Q: What does strained cells' levels (r²SCAN, without spin-orbit coupling) give for copper antimony ditelluride (space group C2/m)?
A: The hole deformation potential is 2.9 eV.